## O-decorated Ru (10-11) grain boundary (interstitial sites 1 and 2 occupied)
r²SCAN (our DFT code, on a learned potential's structure, cutoff ev: 700, mesh ang: 32) results
segregation energy per defect: -1.87 eV
boundary energy: -3.93 J/m²

## (11-24) ruthenium grain boundary containing an interstitial carbon impurity in cavity 2
r²SCAN (our DFT code, on a learned potential's structure, mesh ang: 32) results
segregation energy per defect: -1.25 eV

## Si-doped Ir Σ19(331) grain boundary (interstitial site 1)
LDA (VASP, on a learned potential's structure, mesh ang: 32) results
segregation energy per defect: -1.32 eV
boundary energy: 0.28 J/m²

## a Σ27(115) grain boundary in Cu with S for its roomy atom
r²SCAN results
segregation energy per defect: -0.39 eV
boundary energy: 0.43 J/m²
excess volume: 1.26 Å
specific resistance: 0.645 fΩ m²